First-principles data

Q: What does r2SCAN+rVV10 give for AuCo3FeTi (space group #160) (remark: doubtful)?
A: The density of states within about 0.4 eV of the Fermi level is 0.762 states/eV per atom, the spin polarisation near the Fermi level is -41.82 %, the largest spin moment on one atom is 2.857 μB and the energy of mixing from TiCo4Au and TiFe4Au in the F-43m structure is -38.40 meV/atom.

Task: estimate the r2SCAN result for CuRhRuTa (space group #47).
Answer: density of states within about 0.2 eV of the Fermi level 0.886 states/eV per atom, mean Fermi velocity 2.814 10⁵ m/s, Drude plasma energy (mean over directions) 4.418 eV and resistivity times mean free path, ρλ (mean over directions) 9.530 10⁻¹⁶ Ω m²